Computed values

PET-OMat-S (machine-learned potential) predicts that Hf₃B₂ in P4/mbm (at the lattice parameters of Ta₃B₂) has an elastic constant C44 of 161.3 GPa, a Poisson's ratio (Hill average) of 0.304, a longitudinal speed of sound in a polycrystal of 5.218 km/s, a transverse speed of sound in a polycrystal of 2.770 km/s and an elastic Debye temperature of 394.8 K.

PET-MAD-S 1.6 (machine-learned potential) predicts that Pt₂PbGa₂ in P6₃/mmc has an elastic constant C44 of 52.52 GPa, a Poisson's ratio (Hill average) of 0.351, a longitudinal speed of sound in a polycrystal of 3.483 km/s, a transverse speed of sound in a polycrystal of 1.670 km/s and an elastic Debye temperature of 207.6 K.

PET-OMat-S (machine-learned potential) predicts that WTaPd4 in P4/mmm has an elastic constant C44 of 99.07 GPa, a Poisson's ratio (Hill average) of 0.329, a longitudinal speed of sound in a polycrystal of 4.519 km/s, a transverse speed of sound in a polycrystal of 2.282 km/s and an elastic Debye temperature of 304.1 K.

PET-OMAD-S (machine-learned potential) predicts that SrMoCO2 in P4/mmm has an elastic constant C44 of 87.42 GPa, a Poisson's ratio (Hill average) of 0.266, a longitudinal speed of sound in a polycrystal of 7.419 km/s, a transverse speed of sound in a polycrystal of 4.188 km/s and an elastic Debye temperature of 594.5 K.

As measured, InP (F-43m) at ambient pressure has a Poisson's ratio of 0.36, a longitudinal speed of sound of 4.99 km/s, a transverse speed of sound of 3.1 km/s and a Debye temperature of 422 K (300 K, calorimetric). vdW-DF3-opt2 gives rock-salt indium(III) phosphide (at 1 GPa) an elastic constant C44 of 26.10 GPa, a Poisson's ratio (Hill average) of 0.297, a longitudinal speed of sound in a polycrystal of 4.750 km/s, a transverse speed of sound in a polycrystal of 2.552 km/s and an elastic Debye temperature of 308.6 K.

EAM (force field) predicts that Ti3MoAl2 in P-3m1 has an elastic constant C44 of 24.78 GPa, a Poisson's ratio (Hill average) of 0.365, a longitudinal speed of sound in a polycrystal of 5.611 km/s, a transverse speed of sound in a polycrystal of 2.586 km/s and an elastic Debye temperature of 332.9 K.

PET-OMAD-S (machine-learned potential) predicts that Mg₃RuPd₂Ge₃ in P6̄2m has an elastic constant C44 of 55.83 GPa, a Poisson's ratio (Hill average) of 0.313, a longitudinal speed of sound in a polycrystal of 4.970 km/s, a transverse speed of sound in a polycrystal of 2.594 km/s and an elastic Debye temperature of 344.5 K.

DFT (PBEsol) predicts that HfSi₅N₈ in F4̄3m has an elastic constant C44 of 189.7 GPa, a Poisson's ratio (Hill average) of 0.277, a longitudinal speed of sound in a polycrystal of 9.146 km/s, a transverse speed of sound in a polycrystal of 5.083 km/s and an elastic Debye temperature of 806.0 K.

MACE-MPA-0 (machine-learned potential) gives Ba₂PdTe in R3̄m an elastic constant C44 of 16.59 GPa, a Poisson's ratio (Hill average) of 0.265, a longitudinal speed of sound in a polycrystal of 3.007 km/s, a transverse speed of sound in a polycrystal of 1.700 km/s and an elastic Debye temperature of 164.6 K.

PET-OMat-S (machine-learned potential) predicts that BeZn₆S₇ in R3m has an elastic constant C44 of 31.85 GPa, a Poisson's ratio (Hill average) of 0.287, a longitudinal speed of sound in a polycrystal of 5.566 km/s, a transverse speed of sound in a polycrystal of 3.042 km/s and an elastic Debye temperature of 376.0 K.

PET-OMat-S (machine-learned potential) predicts that Ru2CoAl in P4/mmm has an elastic constant C44 of 132.9 GPa, a Poisson's ratio (Hill average) of 0.313, a longitudinal speed of sound in a polycrystal of 6.074 km/s, a transverse speed of sound in a polycrystal of 3.169 km/s and an elastic Debye temperature of 449.6 K.

PET-OMat-S (machine-learned potential) predicts that NbCo₄Ge₆ in I4̄2m has an elastic constant C44 of 24.44 GPa, a Poisson's ratio (Hill average) of 0.353, a longitudinal speed of sound in a polycrystal of 5.087 km/s, a transverse speed of sound in a polycrystal of 2.425 km/s and an elastic Debye temperature of 330.3 K.

r2SCAN meta-GGA predicts that NiMn₂TiO₆ in R3 has an elastic constant C44 of 75.64 GPa, a largest spin moment on one atom of 4.086 μB, a Poisson's ratio (Hill average) of 0.318, a longitudinal speed of sound in a polycrystal of 7.748 km/s, a transverse speed of sound in a polycrystal of 4.004 km/s and an elastic Debye temperature of 618.7 K.

When MnFeCoNi (Fm-3m) is measured, the Poisson's ratio is 0.22 (polycrystal). SevenNet-l3i5 (machine-learned potential) gives MnFeCoNi in I4̄m2 an elastic constant C44 of 139.7 GPa, a Poisson's ratio (Hill average) of 0.329, a longitudinal speed of sound in a polycrystal of 6.018 km/s, a transverse speed of sound in a polycrystal of 3.041 km/s and an elastic Debye temperature of 453.5 K.

PET-OMat-S (machine-learned potential) gives Ta₅CoSi₂ in P4̄m2 (at the lattice parameters of V₅CoSi₂) an elastic constant C44 of 134.4 GPa, a Poisson's ratio (Hill average) of 0.335, a longitudinal speed of sound in a polycrystal of 6.766 km/s, a transverse speed of sound in a polycrystal of 3.373 km/s and an elastic Debye temperature of 484.6 K.

PET-OMat-S (machine-learned potential) gives Co₅Ni₂Si₂Ge₂ in P3m1 an elastic constant C44 of 52.27 GPa, a Poisson's ratio (Hill average) of 0.362, a longitudinal speed of sound in a polycrystal of 5.568 km/s, a transverse speed of sound in a polycrystal of 2.590 km/s and an elastic Debye temperature of 381.6 K.